| crystal | case | method | remark | result |
|---|---|---|---|---|
| an isolated pair of neutral Lu and Hg atoms | lowest electronic state found, relative to the separate atoms | scalar-relativistic LDA | not checked against measurements | pair potential V(r) at r = 1.6 Å 23.14 eV; pair potential V(r) at r = 1.8 Å 10.09 eV; pair potential V(r) at r = 2 Å 4.090 eV; pair potential V(r) at r = 2.2 Å 1.279 eV; pair potential V(r) at r = 2.4 Å -0.010 eV; pair potential V(r) at r = 2.6 Å -0.549 eV |
| isolated neutral Lu–Lu atom pair | lowest electronic state found, relative to the separate atoms | scalar-relativistic PBE0 | not checked against measurements | pair potential V(r) at r = 2.6 Å -0.943 eV |
| isolated neutral Os–Hg atom pair | lowest electronic state found, relative to the separate atoms | scalar-relativistic ωB97M-V | not checked against measurements; lacks spin-orbit coupling, which matters here | pair potential V(r) at r = 2 Å 4.880 eV; pair potential V(r) at r = 2.2 Å 1.872 eV; pair potential V(r) at r = 2.4 Å 0.534 eV; pair potential V(r) at r = 2.6 Å 0.059 eV |
| isolated neutral Lu–Pb atom pair | lowest electronic state found, relative to the separate atoms | scalar-relativistic Hartree-Fock | not checked against measurements; lacks spin-orbit coupling, which matters here | pair potential V(r) at r = 1.2 Å 143.3 eV; pair potential V(r) at r = 1.3 Å 96.66 eV; pair potential V(r) at r = 1.4 Å 65.82 eV; pair potential V(r) at r = 1.5 Å 45.12 eV; pair potential V(r) at r = 1.6 Å 31.08 eV; pair potential V(r) at r = 1.8 Å 14.87 eV |